First-principles data

We ran r²SCAN on the Ni-decorated Σ9 (221)[1-10] symmetric tilt grain boundary in fcc Rh (Rh-site substitution, solute areal density 4.62 nm⁻²) (remark: the functionals differ on the solute's moment) and found that its magnetic moment of the Ni solute is 0.83 μB.